With HSE06 on r2SCAN geometries, we obtain for an O atom (bonded to 1 In and 3 Zn; 3.71 Å from the defect) at an O vacancy (charge 0; the missing O was bonded to 1 In and 2 Zn; nearest metals Zn at 1.7 Å, In at 1.8 Å, Zn at 2.3 Å, Zn at 3.4 Å and Zn at 3.5 Å) in amorphous indium zinc oxide with an atomic In:Zn ratio of 1:1 (remark: such values missed their lab check; a learned potential made the glass; the structure isn't a minimum in HSE06) a nuclear quadrupole coupling constant C_Q of ¹⁷O of 3.37 MHz.
With r2SCAN+rVV10, we obtain for h-BN-like AlN with 6.25% Hf and 2.08% compensating vacancies on the cation sublattice, constrained to be planar (in-plane lattice fixed to that of wurtzite (0001) at -2% biaxial strain, one Al<sub>44</sub>Hf<sub>3</sub>N<sub>48</sub> special quasirandom structure) an Al effective coordination number of 3.3, an average first-shell bond length of Al of 1.784 Å, a Hf effective coordination number of 4.2, an average first-shell bond length of Hf of 1.988 Å, a N effective coordination number of 3.2 and an average first-shell bond length of N of 1.791 Å.
With G0W0@ωB97X-D3(BJ)//ωB97X-D3(BJ), we obtain for gaseous Ru(EtCp)Et(CO)2 (name: dicarbonyl(ethyl)(ethylcyclopentadienyl)ruthenium) (remark: not checked against measurements) an electron binding energy of occupied level 19, numbered downward from the highest with degenerate levels taken together of 18.1 eV, an electron binding energy of occupied level 20, numbered downward from the highest with degenerate levels taken together of 18.3 eV, an electron binding energy of occupied level 21, numbered downward from the highest with degenerate levels taken together of 18.4 eV, an electron binding energy of occupied level 22, numbered downward from the highest with degenerate levels taken together of 18.5 eV, an electron binding energy of occupied level 23, numbered downward from the highest with degenerate levels taken together of 19.4 eV and an electron binding energy of occupied level 24, numbered downward from the highest with degenerate levels taken together of 20.7 eV.
With r2SCAN, we obtain for solute Bi atoms in molybdenum monophosphide in P-6m2 (rich limits from the elemental reference phases or the onset of spontaneous vacancy formation, neglecting secondary compound phases) (remark: this method missed its lab check) an activation energy for P-vacancy-mediated diffusion at equilibrium under Mo-rich conditions, referenced to the most stable site of 4.24 eV and an activation energy for P-vacancy-mediated diffusion at equilibrium under P-rich conditions, referenced to the most stable site of 5.65 eV.
With rev-vdW-DF2, we obtain for the band of the O-H stretch of OH bonded to Si (one mode per cell) at the reacting site after the step Ru(chd)(CO)3 → Ru(chd)(CO)2* + CO (chd = 1,3-cyclohexadiene) on (101)-oriented alpha-cristobalite SiO<sub>2</sub> with 4.9 Q3 Si-OH surface sites per nm² (in-plane cell area of 1.6 nm²) (remark: not checked against measurements; the product may have lower forms) an infrared intensity per cell for polarization perpendicular to the surface of 12 km/mol.
With PBE0-D3(BJ)/SMD//B3LYP-D4, we obtain for the Zn(OH)(H<sub>2</sub>O)<sub>2</sub>-SeH + H<sub>2</sub>O<sub>2</sub> reaction in water (Zn–Se bond oxidation, cluster model of ZnSe) (microsolvated by 3 additional H2O, c(etchant) = 1 mol/L, oxidation in multiple steps) (remark: this method missed its lab check; the metal has fewer neighbors than in many solids, so may react far more easily than its film; the metal may hold too few waters; ωB97M-V's barriers on metals are below measured ones) a maximum Gibbs energy rise from the reactants or any minimum to a later transition state at 25 °C of 103.0 kJ mol⁻¹ and a per-bond log10 TST rate (rate in s⁻¹) for 1 M etchant at T = 25 °C of -5.3.
With r2SCAN, we obtain for La_Zr in a-Zr<sub>41</sub>Si<sub>11</sub>N<sub>48</sub> (site-averaged) (remark: not checked against measurements; a learned potential made the glass; sites were chosen for an easy hop of the host's atom) a ΔE‡ for the hop into a neighboring Zr vacancy of 1.28 eV.
With rev-vdW-DF2, we obtain for the elementary step CH<sub>3</sub>OH* → CH<sub>3</sub>O* + H* on EtCp-covered Ir(211) (1.6 EtCp nm⁻²) (in-plane cell area 1.82 nm²) (remark: this method missed its lab check on clean surfaces' barriers) a forward activation barrier from the adsorbed reactant of 0.39 eV and a transition-state energy relative to the separately adsorbed products of 1.22 eV.
With r2SCAN, we obtain for a Zn atom (bonded to 3 O and 1 H; to 4 O without the defect; 1.43 Å from the defect) at an O vacancy holding one H (charge -1; as H on metal; the missing O was bonded to 1 Ga and 2 Zn; nearest metals Zn at 1.4 Å, Ga at 1.8 Å, Zn at 2.0 Å, Zn at 3.4 Å and In at 3.6 Å) in amorphous In-Ga-Zn oxide (In:Ga:Zn = 1:1:4) (remark: not checked against measurements; a learned potential made the glass; it may ionize in a larger cell; metals trap two of the electrons, and in HSE06 such forms are almost never as stable as charge +1; without the cell's charged background, about 0.2 eV higher per unit of positive charge; with the core hole its sign may differ) an initial-state Zn 1s core-level binding energy shift relative to the Zn average in the defect-free film of 0.47 eV and a ΔE<sub>B</sub>(Zn 1s, initial state) with respect to the same site in the defect-free cell of 0.78 eV.
Calculations on an N atom (bonded to 2 C, and to Zn of the surface) of intact adsorbed pyridine on bare zinc-blende ZnS(110) (coverage = 0.82/nm2) with HSE06 ΔSCF on r2SCAN+rVV10 geometries (remark: not checked against measurements; less sure, as electrons probably drifted into a level that the hole pulls down) yield a nitrogen 1s core-level binding energy shift relative to N with 2 C neighbours in gaseous pyridine of 0.70 eV.
Calculations on a shorted capacitor of wurtzite Al0.67Sc0.33N (0001) on Pt(111) and under W-ended WN(0001) (8 cation planes thick, ordered alloy with zigzag chains of the rarer cation, fcc Pt and NiAs-type WN strained to fit the film, abrupt single-domain model, polarized toward the top interface, at the interface that the polarization points away from) with r2SCAN+rVV10 (remark: not checked against measurements) yield a density of atomic contacts across the interface between film-side N and electrode-side Pt of 10.9 per nm², a shortest N(film)–Pt(electrode) distance of 2.09 Å, an interatomic distance averaged over N(film)···Pt(electrode) contacts of 2.12 Å, a density of atomic contacts across the interface between film-side Sc and electrode-side Pt of 14.5 per nm², a shortest Sc(film)–Pt(electrode) distance of 2.66 Å and an interatomic distance averaged over Sc(film)···Pt(electrode) contacts of 3.31 Å.
With LAK on r2SCAN+rVV10 geometries, we obtain for 2H-WSe<sub>2</sub> (space group P63/mmc) with S replacing 2.08% of the Se atoms (6.7×10²⁰ cm⁻³) (layered bulk, neutral dopants in a periodic supercell, undoped r2SCAN+rVV10 lattice parameters, without SOC) (remark: not checked against measurements) a root-mean-square matrix element for electron scattering by dopants, multiplied by the cell volume, at wavevector transfer 0.64 Å⁻¹ and 0.01 eV from the band edge of 6 eV Å³.
Calculations on the reaction Ru(C6H6)(chd)* → Ru(chd)* + C6H6* on Ru(10-15) precovered with 1.2 chd per nm² (1.69 nm² cell, chd: 1,3-cyclohexadiene) with harmonic transition-state theory on optB88-vdW//rev-vdW-DF2 (remark: the same calculation in rev-vdW-DF2 missed its lab check on clean surfaces' barriers; DFT didn't follow the whole path; may be too fast, as any rise to the separated fragments isn't counted) yield a log10 of the reactive sticking coefficient at 300 °C, neglecting site blocking by the layer of 0.0.
With r2SCAN with semicore states, we obtain for an In atom (bonded to 7 O at 2.10 to 2.56 Å) in amorphous mixed oxide of indium, gallium and zinc in the atomic proportions 10:1:1 (quenched, defect-free, sample ID 6) (remark: such values missed their lab check, which had only other elements; a learned potential made the glass) a ¹¹⁵In nuclear quadrupole coupling constant (C_Q) of -215 MHz.
With one-shot HSE06 on r2SCAN+rVV10 orbitals and geometries, we obtain for a free-standing α-PbO<sub>2</sub>-type (Pbcn) TiO<sub>2</sub>(100) slab with 6 cation layers (hkl in the 4.5 × 5.5 × 4.9 Å cell setting, 3 H<sub>2</sub>O/27 Å² adsorbed on each face) (remark: the same calculation in r2SCAN+rVV10 missed its lab check) a surface energy (mean of both faces, relative to the crystal and free H2O at 0 K) of -0.2 J/m^2 and an adsorption energy per H<sub>2</sub>O relative to the bare film (negative if favorable) of -0.853 eV.
With transition-state theory on rev-vdW-DF2//r2SCAN+rVV10, we obtain for the reaction C2H2(g) → C2H2* (addition to dangling bonds; one C atom bonds to each site) at two neighbouring rebonded atoms at a step's foot (bare Si and bare Si) on clean Si(001)-2×1 with rebonded SB steps (4.73 nm² cell) (remark: r2SCAN+rVV10 missed its lab check on barriers; a barrierless path may exist; a higher saddle may lie on the way; a lower path may exist; a structure isn't fully relaxed; its electronic state is in doubt; the saddle may be that of another motion; the steps were kept buckled, though a level form with spins is lower in some methods; the surface has already gained unpaired spins) a log10 k<sub>ads</sub>→TS (k in s⁻¹) at 400 °C of -0.7, a log10 k<sub>ads</sub>→TS (k in s⁻¹) at 600 °C of 2.9, a log10 k<sub>ads</sub>→TS (k in s⁻¹) at 800 °C of 5.1 and a log10 k<sub>ads</sub>→TS (k in s⁻¹) at 1000 °C of 6.7.